Within r²SCAN+U, triclinic Na5W14O44 [P-1, No. 2] is found to have a transport spin polarization Pt of 100 %.
Cs2KNiBr6 [P-3m1] was studied in r²SCAN+U+rVV10, where its transport spin polarization Pt equals 100 %.
Within DFT-r2SCAN, monoclinic Ce4N2Se3 [C2/c, No. 15] is found to have a transport spin polarization Pt of 98 %.
Within r²SCAN+U+rVV10, tetragonal Cs2CrI4 [I4/mmm, No. 139] is found to have a transport spin polarization Pt of 100 %.